Simulation summary

CdHgGeTe4 (C2)
functional: AM05
remark: doubtful: it includes the strain energy of another functional's geometry
energy of mixing from Hg2GeTe4 and Cd2GeTe4 in the I-42m structure: 0.093 meV/atom